Calculated properties

cleavage of adsorbed CH$_{3}$CC into adsorbed CH$_{2}$CC and one H adatom on the Si-terminated (021) face of TiSi$_{2}$ in the C49 structure (lattice constants ordered a < c < b)
functional: r2SCAN+rVV10//rev-vdW-DF2
remark: not checked against measurements
reaction energy (each species adsorbed separately): 0.08 eV

amorphous HfO2 with 6.7 OH per nm², reaction [I]* + HfCp(NMe2)3 → NMe2* + [I]Hf(C5H5)(NMe2)2 (HfCp(NMe2)3 = (cyclopentadienyl)tris(dimethylamido)hafnium) at a full inhibitor layer of iodoethane (bound by EtI → C2H5* + I*; 1.7 per nm²), 1.19 nm² cell
functional: ωB97M-V//r2SCAN+rVV10
remark: not checked against measurements; one patch of a glass that a learned potential made; other bonds change too
reaction energy (from the separated reactants to the separated products): -0.85 eV

organosilicate glass (SiCOH) with one methyl group to three Si (modelled as Si30C10O55H30), reaction Si-O + H2 → Si-H + H-O of one molecule with one Si-O bond, at one 1.63 Å bond picked for a low product, with the attacked Si bonded to 3 O and 1 C, and the leaving O to 2 Si at an angle of 145° to the bond
functional: rev-vdW-DF2 on r2SCAN+rVV10 geometries
remark: the same calculation in r2SCAN+rVV10 missed its lab check on reaction energies; the glass is a bond-switching model
reaction energy (from the free gas and the empty glass, negative if favourable): 0.64 eV

amorphous Si$_{3}$N$_{4}$ with surface densities of 4.3 NH$_{2}$ and 4.3 NH per nm², reaction [C2H3O2]* + HfCpCl3 → Cl* + [C2H3O2]Hf(C5H5)Cl2 (HfCpCl3 = trichloro(cyclopentadienyl)hafnium) at a full inhibitor layer of acetic acid (bound by AcOH + NH2* → C2H3O2* + NH3; 4.3 per nm²), 1.16 nm² surface unit cell
functional: HSE06-D3(BJ)//r2SCAN+rVV10
remark: not checked against measurements; its edge-sharing tetrahedra may be unusually reactive; one patch of a glass that a learned potential made; the slab has a lower form
reaction energy (from the separated reactants to the separated products): 0.26 eV

reaction AlCpI2* → AlI2* + (Cp)* on Al/Co-terminated CoAl(110)
functional: r2SCAN+rVV10//rev-vdW-DF2
remark: this method puts whole depositions too far uphill; a bond is so stretched that an adsorbate may be little more than its pieces; close to its periodic image, so may depend on the cell's size; the slab's lower magnetic state isn't used
reaction energy (each species adsorbed separately): 0.46 eV

NO* → N* + O* on Ni-terminated δ-Ni$_{2}$Si(100) (b < a < c setting)
functional: rev-vdW-DF2
remark: not checked against measurements
reaction energy (each species adsorbed separately): -1.40 eV

Si$_{4}$O$_{5}$N$_{2}$ glass, reaction Si-N + NH3 → Si-NH2 + H-N of one molecule with one Si-N bond, cleavage of one typical 1.71 Å bond between the attacked Si (bonded to 1 O, 3 N) and N (bonded to 3 Si, at 113° and 119° to the cleaved bond)
functional: rev-vdW-DF2 on r2SCAN+rVV10 geometries
remark: the same calculation in r2SCAN+rVV10 missed its lab check on reaction energies; a learned potential made the glass; the attacked bond doesn't fully break
reaction energy (from the free gas and the empty glass, negative if favourable): 1.67 eV

bare tungsten(110), reaction HfCl4 → HfCl3* + Cl* at a full inhibitor layer of diethyl sulfide (bound by Et2S → C2H5S* + C2H5*; 2.7 per nm²), 1.48 nm² surface unit cell
functional: r2SCAN+rVV10
remark: not checked against measurements
reaction energy (from the separated reactants to the adsorbed products): -1.04 eV